Simulation summary

| compound | symmetry | case | method | relaxed interlayer spacing d_1,2 (layers numbered from the top) [Å] | relaxed interlayer spacing d_2,3 (layers numbered from the top) [Å] | relaxed interlayer spacing d_3,4 (layers numbered from the top) [Å] |
|---|---|---|---|---|---|---|
| Pt2Al3 | P-3m1 | substrate-free layer, 1.48 nm thick, parallel to the (01-12) plane, number of atomic layers N = 21 | r²SCAN | 0.012 | 0.311 | 1.741 |